Computed values

InGa2Se3, Ge substituting for In (site 2 of 2) in a sheet, dopant: Ge, 16.7%; PBEsol (remark: doubtful); net μ_spin per cell: 0.500 Bohr magnetons; maximum spin magnetic moment on a single atom: 0.056 Bohr magnetons
chalcopyrite zinc germanium phosphide; PBEsol; unit-cell edge length a: 5.431 Å; cell parameter along the c axis: 10.73 Å; density: 4.197 g cm⁻³; mean nearest-neighbor separation: 2.340 Å; closest atom–atom distance: 2.339 Å; vs observed: a = 5.46 Å (chalcopyrite, X-ray diffraction), density 4.12 g/cm³ (single crystal)
trigonal germanium diselenide [P-3m1, no. 164], sheet, 1-layer-thick film; optB88-vdW; cleaving energy: 0.38 J/m^2
Cd, (001) film, about 11 Å thick, with Mn for the outermost Cd; PBE; density of states N(E) averaged over approximately E_F ± 0.2 eV: 0.799 states/eV per atom; spin polarization near the Fermi level: -65.74 %; maximum spin magnetic moment on a single atom: 3.868 Bohr magnetons